When Ba3Ta2VO9 (P-3m1) is calculated with DFT (r2SCAN), the bulk modulus is 151 GPa.

We ran r2SCAN+rVV10 on AlI3 (P21/c) and found that its formation energy is -0.73 eV per atom. In the lab, it shows a formation enthalpy of -303 kJ/mol (298 K).